{"compound": "Ca2MnN3", "space_group": "Cmce", "method": "r²SCAN", "ΔE to next VB (same spin) [eV]": 0.00}
{"compound": "Nb3Cr3C", "space_group": "Fd-3m", "method": "r²SCAN", "real part of the dielectric constant at a wavelength of 633 nm": 3.4, "imaginary dielectric function ε2(633 nm)": 37}
{"compound": "Ni2Pd2SnSi", "space_group": "P4mm", "method": "r²SCAN", "average Bader volume of Ni [Å³]": 11.9, "average Bader volume of Pd [Å³]": 17.2, "average Bader volume of Sn [Å³]": 16.6, "average Bader volume of Si [Å³]": 10.6}
{"compound": "SrCaO2", "space_group": "I41/amd", "method": "r²SCAN", "modulus of the calcium nuclear quadrupole coupling e²Qq/h [MHz]": 2.53, "highest Ca NQR frequency [MHz]": 0.542, "O-site Vzz [×10²¹ V/m²]": 1.72, "η of the EFG at O": 0.76, "modulus of the oxygen nuclear quadrupole coupling e²Qq/h [MHz]": 1.06, "highest O NQR frequency [MHz]": 0.292}
{"compound": "Ba4Pt2Ag5", "space_group": "P2/m", "method": "r²SCAN", "bare conduction-electron plasma energy Ep [eV]": 2.79, "lowest unscreened intraband plasma energy over electric-field directions [eV]": 2.69, "−ε1/ε2 at 633 nm": 0.05, "solar absorptance at zero transmittance [%]": 52, "visible transmittance T_vis at a film thickness of 10 nm [%]": 40, "energy width ΔE of the hyperbolic window [eV]": 0.00}
{"compound": "CaLaPt2Si2", "space_group": "P-3m1", "method": "r²SCAN", "reflectance at a wavelength of 450 nm [%]": 46, "reflectance at a wavelength of 550 nm [%]": 57, "reflectance at a wavelength of 633 nm [%]": 57, "reflectance at a wavelength of 650 nm [%]": 57}
{"compound": "Ni2TaIn", "space_group": "Fm-3m", "method": "r²SCAN", "shear modulus μ [GPa]": 63.5, "Young modulus [GPa]": 172, "Poisson's ratio ν": 0.35, "crystallographic density Dx [g/cm3]": 11.9, "bulk modulus [GPa]": 194, "universal anisotropy index A^U": 1.6}
{"compound": "KMnClF2", "space_group": "P4/mmm", "method": "r²SCAN+U", "electron effective mass for density of states calculations [m_0]": 0.49, "effective density of states for electrons at room temperature [cm⁻³]": 8.5e+18, "CB1–CB2 separation within the CBM spin channel [eV]": 0.89, "hole effective mass [m_0]": 6.3, "hole DOS mass mdh [m_0]": 15, "effective valence band density of states (300 K) [cm⁻³]": 1.5e+21}